Simulation summary

| Compound | Space group | Case | Theory | Remark | Energy of substitution [eV] |
|---|---|---|---|---|---|
| InGaAl2O6 | R3 | Si_Al defect (site 2 of 2), site fraction 1/8 | MACE-MPA-0 (machine-learned potential) | - | 1.8 |
| Ru | Fm-3m | Au substituting for Ru, 1 in 27 | GGA-PBE | - | 0.6 |
| GaAl3B2N6 | Cm | Pb substituting for Al (site 3 of 3), 1 in 9 | DFT-LDA | doubtful: it includes the strain energy of another functional's geometry | 7.7 |
| TiMoP2 | Imm2 | Cl_P defect (next to 4 Mo and 2 Ti), site fraction 1/18 | GGA-PBEsol | - | 1.9 |
| half-Heusler YPtBi | - | Ni_Pt defect, site fraction 1/8 | SevenNet-l3i5 (machine-learned potential) | - | 1.0 |
| CaS | F-43m | P substituting for S, 1 in 16 | GGA-PBE | - | 3.6 |
| Sn2S2SeTe | P1 | Br_S defect (site 4 of 4), site fraction 1/8 | rVV10 | - | -0.6 |
| gamma-InSe | - | Cd_In defect (site 1 of 2), site fraction 1/14 | GGA-PBEsol | doubtful: it includes the strain energy of another functional's geometry | 0.7 |
| BiSb5Se3Te6 | P1 | Si substituting for Sb (site 5 of 5), 1 in 10 | optB86b-vdW | doubtful: it includes the strain energy of another functional's geometry | 0.9 |
| C15 HfNi2 | - | Au_Ni defect, site fraction 1/16 | MACE-MPA-0 (machine-learned potential) | - | 0.5 |
| ZrTiS3Se | P3m1 | Cl_Se defect, site fraction 1/4 | r²SCAN+D3(BJ) | - | -0.9 |
| ZrVN2 | P-3m1 | Nb_Zr defect, ε_biaxial = -4.5%, strain plane (0001) in the ordered-cell basis, doping level 1/9 | GGA-PBEsol | - | 0.0 |